First-principles data

Ga3In4As7 (space group R3m), R3m-ordered, unlike-pair fraction 29% by PET-OMAD-S+D3(BJ) (machine-learned potential) (remark: without LO-TO splitting) -> highest phonon wavenumber at q = 0 (without LO–TO splitting) 264 cm⁻¹